Simulation summary

G0W0@r2SCAN (with r2SCAN's spin-orbit coupling added) gives TlBa₂O₃Br (space group P4/nmm) a calculated least direct gap by G0W0 with spin-orbit coupling of 2.35 eV and a calculated excess of the least direct gap over the band gap by G0W0 with spin-orbit coupling of 1.21 eV.
G0W0@r2SCAN (with r2SCAN's spin-orbit coupling added) predicts that KIF5(HF2) (space group Amm2) has a calculated least direct gap by G0W0 with spin-orbit coupling of 8.50 eV and a calculated excess of the least direct gap over the band gap by G0W0 with spin-orbit coupling of 0.38 eV.
G0W0@r2SCAN (with r2SCAN's spin-orbit coupling added) predicts that CsF₃ (cesium trifluoride) (space group Pnnm) has a calculated least direct gap by G0W0 with spin-orbit coupling of 7.11 eV and a calculated excess of the least direct gap over the band gap by G0W0 with spin-orbit coupling of 0.20 eV.
G0W0@r2SCAN (with r2SCAN's spin-orbit coupling added) predicts that NaBiS₂ (sodium bismuth sulfide) (space group C2/c) has a calculated least direct gap by G0W0 with spin-orbit coupling of 0.68 eV and a calculated excess of the least direct gap over the band gap by G0W0 with spin-orbit coupling of 0.03 eV.
G0W0@r2SCAN (with r2SCAN's spin-orbit coupling added) predicts that ullmannite-type IrSbS has a calculated least direct gap by G0W0 with spin-orbit coupling of 2.06 eV and a calculated excess of the least direct gap over the band gap by G0W0 with spin-orbit coupling of 0.15 eV.
G0W0@r2SCAN (with r2SCAN's spin-orbit coupling added) gives NaLu₂TaO₆ (space group P2₁) a calculated least direct gap by G0W0 with spin-orbit coupling of 6.54 eV and a calculated excess of the least direct gap over the band gap by G0W0 with spin-orbit coupling of 0.11 eV.
G0W0@r2SCAN (with r2SCAN's spin-orbit coupling added) gives NaSbSe₂ (space group C2/c) a calculated least direct gap by G0W0 with spin-orbit coupling of 1.15 eV and a calculated excess of the least direct gap over the band gap by G0W0 with spin-orbit coupling of 0.03 eV.
G0W0@r2SCAN (without spin-orbit coupling, for such light atoms) gives Li₂SiF₆ (lithium hexafluorosilicate) (space group P312) a calculated least direct gap by G0W0 with spin-orbit coupling of 14.29 eV and a calculated excess of the least direct gap over the band gap by G0W0 with spin-orbit coupling of 0.14 eV.
G0W0@r2SCAN (without spin-orbit coupling, for such light atoms) predicts that Li₃VO₄ (lithium orthovanadate) (space group Pmn2₁) has a calculated least direct gap by G0W0 with spin-orbit coupling of 7.05 eV and a calculated excess of the least direct gap over the band gap by G0W0 with spin-orbit coupling of 0.07 eV.
G0W0@r2SCAN (with r2SCAN's spin-orbit coupling added) predicts that sphalerite (zinc sulfide) has a calculated least direct gap by G0W0 with spin-orbit coupling of 3.72 eV and a calculated excess of the least direct gap over the band gap by G0W0 with spin-orbit coupling of 0.00 eV.
G0W0@r2SCAN (with r2SCAN's spin-orbit coupling added) predicts that Se₄S₅ (space group C2) has a calculated least direct gap by G0W0 with spin-orbit coupling of 2.78 eV and a calculated excess of the least direct gap over the band gap by G0W0 with spin-orbit coupling of 0.17 eV.
G0W0@r2SCAN (with r2SCAN's spin-orbit coupling added) gives TlAlO2 (space group R32) a calculated least direct gap by G0W0 with spin-orbit coupling of 4.26 eV and a calculated excess of the least direct gap over the band gap by G0W0 with spin-orbit coupling of 0.31 eV.
G0W0@r2SCAN (with r2SCAN's spin-orbit coupling added) predicts that LiBi3O4Cl2 (space group Amm2) has a calculated least direct gap by G0W0 with spin-orbit coupling of 4.07 eV and a calculated excess of the least direct gap over the band gap by G0W0 with spin-orbit coupling of 0.32 eV.
G0W0@r2SCAN (with r2SCAN's spin-orbit coupling added) gives BaAlSbO (space group P6₃mc) a calculated least direct gap by G0W0 with spin-orbit coupling of 2.68 eV and a calculated excess of the least direct gap over the band gap by G0W0 with spin-orbit coupling of 0.34 eV.
G0W0@r2SCAN (with r2SCAN's spin-orbit coupling added) predicts that RhAsS (space group Pmn2₁) has a calculated least direct gap by G0W0 with spin-orbit coupling of 1.47 eV and a calculated excess of the least direct gap over the band gap by G0W0 with spin-orbit coupling of 0.75 eV.
G0W0@r2SCAN (with r2SCAN's spin-orbit coupling added) gives vacancy-ordered double perovskite potassium hexabromopalladate(IV) a calculated least direct gap by G0W0 with spin-orbit coupling of 2.05 eV and a calculated excess of the least direct gap over the band gap by G0W0 with spin-orbit coupling of 0.10 eV.
G0W0@r2SCAN (with r2SCAN's spin-orbit coupling added) predicts that chalcopyrite zinc silicon arsenide has a calculated least direct gap by G0W0 with spin-orbit coupling of 1.86 eV and a calculated excess of the least direct gap over the band gap by G0W0 with spin-orbit coupling of 0.00 eV.
G0W0@r2SCAN (with r2SCAN's spin-orbit coupling added) gives TlAgHgTe2 (space group Pnma) a calculated least direct gap by G0W0 with spin-orbit coupling of 0.76 eV and a calculated excess of the least direct gap over the band gap by G0W0 with spin-orbit coupling of 0.05 eV.
G0W0@r2SCAN (with r2SCAN's spin-orbit coupling added) gives AgBiP2Se6 (space group R3) a calculated least direct gap by G0W0 with spin-orbit coupling of 2.12 eV and a calculated excess of the least direct gap over the band gap by G0W0 with spin-orbit coupling of 0.14 eV.
G0W0@r2SCAN (with r2SCAN's spin-orbit coupling added) gives PbHg2F4 (space group P4/nmm) a calculated least direct gap by G0W0 with spin-orbit coupling of 4.40 eV and a calculated excess of the least direct gap over the band gap by G0W0 with spin-orbit coupling of 0.58 eV.
G0W0@r2SCAN (with r2SCAN's spin-orbit coupling added) gives Sr₄OI₆ (space group P6₃mc) a calculated least direct gap by G0W0 with spin-orbit coupling of 5.58 eV and a calculated excess of the least direct gap over the band gap by G0W0 with spin-orbit coupling of 0.00 eV.
G0W0@r2SCAN (with r2SCAN's spin-orbit coupling added) predicts that KIOF₄ (space group P2₁/m) has a calculated least direct gap by G0W0 with spin-orbit coupling of 8.85 eV and a calculated excess of the least direct gap over the band gap by G0W0 with spin-orbit coupling of 0.00 eV.
G0W0@r2SCAN (with r2SCAN's spin-orbit coupling added) gives Tl2CdSe4 (space group I-4) a calculated least direct gap by G0W0 with spin-orbit coupling of 0.84 eV and a calculated excess of the least direct gap over the band gap by G0W0 with spin-orbit coupling of 0.00 eV.
G0W0@r2SCAN (with r2SCAN's spin-orbit coupling added) gives BaI₂ (barium iodide) (space group P4/nmm) a calculated least direct gap by G0W0 with spin-orbit coupling of 4.59 eV and a calculated excess of the least direct gap over the band gap by G0W0 with spin-orbit coupling of 0.01 eV.
G0W0@r2SCAN (with r2SCAN's spin-orbit coupling added) gives double perovskite Sr₂LuTaO₆ a calculated least direct gap by G0W0 with spin-orbit coupling of 5.81 eV and a calculated excess of the least direct gap over the band gap by G0W0 with spin-orbit coupling of 0.03 eV.
G0W0@r2SCAN (with r2SCAN's spin-orbit coupling added) gives Rb₂TeSe₄ (space group Cmcm) a calculated least direct gap by G0W0 with spin-orbit coupling of 1.80 eV and a calculated excess of the least direct gap over the band gap by G0W0 with spin-orbit coupling of 0.00 eV.
G0W0@r2SCAN (with r2SCAN's spin-orbit coupling added) gives BaTa2O6 (space group Amm2) a calculated least direct gap by G0W0 with spin-orbit coupling of 4.79 eV and a calculated excess of the least direct gap over the band gap by G0W0 with spin-orbit coupling of 0.65 eV.
G0W0@r2SCAN (with r2SCAN's spin-orbit coupling added) predicts that Lu2SF4 (space group R-3m) has a calculated least direct gap by G0W0 with spin-orbit coupling of 6.14 eV and a calculated excess of the least direct gap over the band gap by G0W0 with spin-orbit coupling of 0.00 eV.
G0W0@r2SCAN (with r2SCAN's spin-orbit coupling added) predicts that TlAu(NO₂)₂ (space group P1̄) has a calculated least direct gap by G0W0 with spin-orbit coupling of 2.99 eV and a calculated excess of the least direct gap over the band gap by G0W0 with spin-orbit coupling of 0.04 eV.
G0W0@r2SCAN (with r2SCAN's spin-orbit coupling added) predicts that NaLaOsH₆ (space group F4̄3m) has a calculated least direct gap by G0W0 with spin-orbit coupling of 4.09 eV and a calculated excess of the least direct gap over the band gap by G0W0 with spin-orbit coupling of 0.23 eV.
G0W0@r2SCAN (with r2SCAN's spin-orbit coupling added) predicts that RbI₂Br (space group Pnma) has a calculated least direct gap by G0W0 with spin-orbit coupling of 3.41 eV and a calculated excess of the least direct gap over the band gap by G0W0 with spin-orbit coupling of 0.00 eV.
G0W0@r2SCAN (with r2SCAN's spin-orbit coupling added) predicts that BaSrHf₂O₆ (space group I4̄2m) has a calculated least direct gap by G0W0 with spin-orbit coupling of 6.04 eV and a calculated excess of the least direct gap over the band gap by G0W0 with spin-orbit coupling of 0.03 eV.